Simulation summary

| crystal | symmetry | case | method | remark | result |
|---|---|---|---|---|---|
| sillenite Bi12GeO20 | - | - | HSE | - | magnetic moment per atom 0.0 μB/atom |
| CoFe3Si4 | P1, No. 1 | - | r²SCAN | - | B0 226 GPa |
| InCuTi | F-43m, No. 216 | - | r²SCAN | - | E_f -0.1 eV per atom |
| PdKCsC2 | C2/m, No. 12 | - | r²SCAN | - | E_f 0.0 eV per atom |
| GaLuCs2O4 | P1, No. 1 | - | r2SCANh | - | computed minimum direct band gap 3.95 eV; volumetric mass density 5.62 g/cc; energy relative to competing phases 38 meV atom⁻¹ |
| AuLiGe2Cl6 | R-3, No. 148 | - | r²SCAN | with a line 89% as strong at 240 cm⁻¹ | frequency of the most intense Raman mode in the 120–400 cm⁻¹ range 390 cm⁻¹ |
| In3Ni4YO14 | R-3m, No. 166 | (10-11) surface, NSP calculation | r2SCAN+U | may be polar | specific surface energy 1.5 J m-2 |
| Sn3TiO8 | Cmmm, No. 65 | - | DD-r2SCANH with spin-orbit coupling | - | computed energy band gap 4.5 eV |